| compound | symmetry | system | theory | remark | result |
|---|---|---|---|---|---|
| Al$_{2}$Co$_{6}$Y$_{3}$ | Im$\bar{3}$m | - | DFT (r2SCAN) | - | site magnetic moment (max.) 1.41 μ_B; magnetization 0.44 T; magnitude of the spin polarisation of the Fermi-level density of states 41 %; energy of the lowest non-ferromagnetic order relative to the ferromagnetic state 55 meV per magnetic atom |
| VNbO$_{4}$F$_{2}$ | P3$_{1}$ | - | r2SCAN+rVV10 | - | crystal density 4.08 g/cm3; decomposition energy ΔE$_{d}$ (compound minus competing phases) 14 meV atom⁻¹; energy of cohesion 6.00 eV/atom |
| MnLaGe | P4/nmm | - | DFT (r2SCAN) | - | average volume per atom 22.9 Å3/atom |
| Sn$_{4}$Au$_{4}$AcY$_{3}$ | P$\bar{4}$3m | - | DFT (r2SCAN) | - | shear modulus μ 36 GPa; Young's modulus E 95 GPa |
| CsV3Se3 | P21/m | - | r2SCAN+rVV10 | the magnetic order is undecided | net spin moment 0.00 μB per atom |
| GaSbSe(001) surface | Pm | - | DFT (r2SCAN) | perhaps lowered by a distortion | surface energy γ 0.29 J/m2 |
| ZrPtAg$_{2}$O$_{5}$ | P2$_{1}$/c | - | DFT (r2SCAN) | - | average volume per atom 12.6 Å3/atom |
| CaSeO$_{4}$ | Cmce | - | the RPA on two polymorphs | - | RPA correction to the energy relative to the starting structure 0.0 meV atom⁻¹; ΔE$_{RPA}$ relative to the initial structure 0.0 meV atom⁻¹; lowering of the energy above the initial structure by the random-phase approximation (RPA) 0.0 meV atom⁻¹ |
| ScZn$_{3}$AgSe$_{5}$ | Pmn2$_{1}$ | - | r2SCAN+rVV10 | - | calculated smallest direct gap 1.39 eV |
| La$_{2}$Ge$_{2}$VN$_{5}$ | C2/c | - | DFT (r2SCAN) | - | net spin moment 0.00 μB per atom |
| HfZr2Se4 | Pnnm | compare: mixture | RPBE | - | V$_{0}$ (RPBE) 23.17 Å3/atom; RPBE formation energy -1.216 eV/atom |
| MnMo | Pm$\bar{3}$m | - | DFT (r2SCAN) | - | shear modulus μ 44 GPa; Young's modulus E 121 GPa |
| Co$_{2}$AsP(001) surface | P2$_{1}$/m | - | DFT (r2SCAN) | - | surface energy γ 0.89 J/m2 |
| Li5Ni4N4 | P-6m2 | (11-20) surface, no spin | DFT (r2SCAN) | - | surface energy γ 0.29 J/m2 |
| AlSbSiO$_{6}$ | P312 | - | r2SCAN+rVV10 | - | crystal density 5.41 g/cm3; decomposition energy ΔE$_{d}$ (compound minus competing phases) 175 meV atom⁻¹; energy of cohesion 5.59 eV/atom |
| La3Nb2Ge2 | I4/mmm | - | DFT (r2SCAN) | the magnetic order is undecided | net spin moment 0.00 μB per atom |